Computed values

| Formula | Functional | Valence offset (film less substrate) [eV] |
|---|---|---|
| cubic Si(110)/tetragonal CuGaSe2(110) heterostructure | r2SCAN+rVV10 with dielectric-dependent hybrid r2SCAN band edges | 0.16 |